DFT results

r2SCAN+SOC predicts that a neutral missing Te atom (site 2 of 3) in Sr2GeTe4 (Ama2) (vs. pure elements, 28 atoms/cell) (remark: doubtful: it includes the strain energy of another functional's geometry) has an energy of formation of 1.70 eV.

r²SCAN predicts that a Ge dopant on an In site (site 2 of 2) in InBP2 (R3m) (substituted fraction x = 1/8) has a N(E) within ~0.4 eV of E_F of 0.136 states/eV per atom.

GGA-PBEsol gives AlBNSb (P3m1) a N(E) within ~0.4 eV of E_F of 0.135 states/eV per atom.

optB88-vdW predicts that CdHgSnSiP4 (Ama2) (remark: doubtful: it includes the strain energy of another functional's geometry) has a mixing energy relative to Hg2SnSiP4 and Cd2SnSiP4 in the Ama2 structure of 1.742 meV/atom.

GGA-PBEsol gives a (010) slab of BaAg2VS4 (I222) (3.5 Å thick film) a conduction band minimum below the vacuum level of 4.28 eV.

GGA-PBEsol predicts that a neutral Ti-on-Zr antisite in ZrTi2GeO8 (C222) (vs. pure elements, 72 atoms/cell) (remark: doubtful: two programs disagree under PBEsol) has an energy of formation of 0.75 eV.

r2SCAN+SOC gives a neutral Se-on-S antisite (site 2 of 3) in a sheet of NbWS3Se (vs. pure elements, 36 atoms/cell) (remark: doubtful: it includes the strain energy of another functional's geometry) an energy of formation of 0.43 eV.

WC predicts that SnPb2Si3C4Ge2 (P1) (remark: doubtful: it includes the strain energy of another functional's geometry) has a mixing energy relative to Sn3Si3C4Ge2 and Pb3Si3C4Ge2 in the Cm structure of -10.15 meV/atom.

SG4 predicts that a (11-20) slab of BaAuSn (P-6m2) (12.2 Å thick film) (remark: doubtful: it includes the strain energy of another functional's geometry) has a surface energy σ of 0.76 J m⁻².

GGA-PBEsol predicts that the (100) surface of LuCuAs2 (P4/nmm) (9.5 Å film) has a N(E) within ~0.2 eV of E_F of 0.314 states/eV per atom.

r²SCAN predicts that a W dopant on a Ta site in LaLu2TaO7 (Cmcm) (substituted fraction x = 1/4) (remark: doubtful) has a largest local magnetic moment (spin contribution) of 0.520 μ_B.

GGA-PBEsol gives RbSnCl3 (Amm2) a hole conductivity effective mass (directional harmonic mean) of 0.092 m_0.

rVV10 gives LaCr6S8 (R-3) a N(E) within ~0.4 eV of E_F of 0.463 states/eV per atom.

GGA-PBEsol predicts that YAlSi (I4_1md) has a N(E) within ~0.2 eV of E_F of 0.126 states/eV per atom.

GGA-PBEsol gives the (100) surface of V3Si2 (P4/mbm) (9.5 Å film) a surface energy σ of 2.83 J m⁻².

r²SCAN predicts that a (110) slab of CrTiZrN3 (I4mm) (6.5 Å thick film) has a surface energy σ of 1.22 J m⁻².